low-density amorphous InGaZnO4 (4.75 g/cm³), In atom (bonded to 5 O; 3.30 Å from the defect) at an O vacancy holding two H (charge 0; as two H on metals; the missing O was bonded to 2 In, 1 Ga and 1 Zn; nearest metals Zn at 2.0 Å, Ga at 2.4 Å, In at 2.5 Å, In at 2.5 Å and Ga at 3.3 Å) / LAK on r²SCAN geometries (remark: such values missed their lab check, which had only other elements; a learned potential made the glass) / quadrupole coupling C_Q of ¹¹⁵In 200 MHz